DFT results

Formula, Space group, System, Method, D(E) averaged from about 0.4 eV below to about 0.4 eV above E_F [states/eV per atom]
TiNb5CN5, P3m1, at p = 8 GPa, DFT-r2SCAN, 0.407